{"formula": "ferroelectric orthorhombic HfO₂", "case": "nitrogen–strontium defect pair (N_O–Sr_Hf), charge 0, spin 1/2, on the O site with 3 Hf at a mean 2.10 Å, about C1 symmetry, nucleus: Hf with 7 O at 1.99 to 2.66 Å and 1 N at 2.17 Å, 2.17 Å from the atom with the most spin", "xc": "hybrid DFT (HSE06)", "remark": "the electron may be partly the host's own", "atomic spin population (Voronoi partitioning) [electrons]": -0.003, "atomic d spin population ρ_d (PAW sphere) [electrons]": -0.004}